First-principles data

- Cu2Ga2SeTe3 [C2], -3.6% biaxial strain in the (001) plane: DFT-r2SCAN volume 24.9 Å³/atom